1. 22.7Al2O3–19.1In2O3–36.9ZnO–21.3SnO2 glass (mol%): r²SCAN with HSE06's shift (remark: a learned potential made the glass) refractive index at 633 nm 1.926
2. 41.2In2O3–26.9Ga2O3–20.2MgO–11.8ZnO glass (mol%): r²SCAN+rVV10 (remark: a learned potential made the glass) density 5.998 g/cm³, Young's modulus 111 GPa, mean coordination of the cations 5.13, mean bond length 2.061 Å, formation energy -1.95 eV/atom
3. amorphous Sb20Sn5Te75: r²SCAN with HSE06's shift (remark: a learned potential made the glass) refractive index at 1550 nm 5.157
4. 72.6SiO2–19.1Y2O3–8.3B2O3 glass (mol%): r²SCAN+rVV10 (remark: a learned potential made the glass) density 3.234 g/cm³, Young's modulus 72.4 GPa, mean coordination of the cations 4.67, mean bond length 1.909 Å, formation energy -3.18 eV/atom
5. 60Nb2O5–40TiO2 glass (mol%): r²SCAN (remark: a learned potential made the glass) static dielectric constant 24.9
6. 58.7In2O3–41.3ZnO glass (mol%): r²SCAN (remark: a learned potential made the glass) static dielectric constant 15.5
7. amorphous Si30Ge12Te58: r²SCAN with HSE06's shift (remark: a learned potential made the glass; this method failed a lab check: Tauc gap, between like materials) calculated Tauc gap 1.10 eV
8. Hf0.43La0.31Al0.26O1.025N0.46 glass: r²SCAN (remark: a learned potential made the glass) static dielectric constant 19.8
9. amorphous Ti45Ta34Si11Zr10 oxide: r²SCAN (remark: a learned potential made the glass) static dielectric constant 18.3
10. amorphous Sb17Ge6Se77: a learned potential density 4.622 g/cm³, number density 32.42 atoms/nm³
11. 53.8La2O3–46.2HfO2 glass (mol%): r²SCAN (remark: a learned potential made the glass) static dielectric constant 23.5
12. amorphous Hf64Si26Al10 oxide: r²SCAN+rVV10 (remark: a learned potential made the glass) density 7.045 g/cm³, Young's modulus 125 GPa, mean coordination of the cations 5.56, mean bond length 1.988 Å, formation energy -3.46 eV/atom
13. 93HfO2–7Y2O3 glass (mol%): r²SCAN+rVV10 (remark: a learned potential made the glass) density 9.056 g/cm³, Young's modulus 158 GPa, mean coordination of the cations 6.53, mean bond length 2.136 Å, formation energy -3.76 eV/atom
14. amorphous As24Te48.6Se27.4: HSE (remark: a learned potential made the glass) calculated gap without tail states 1.48 eV
15. Si75H20N5 glass (density 2.348 g/cm³): r²SCAN+rVV10 (remark: a learned potential made the glass) Young's modulus 106 GPa, mean coordination 3.95, mean bond length 2.270 Å, formation energy 0.149 eV/atom, pressure 4.6 GPa
16. 10TiO2–90TeO2 glass (mol%): r²SCAN with HSE06's shift (remark: a learned potential made the glass) calculated Tauc gap 3.53 eV, refractive index at 633 nm 2.176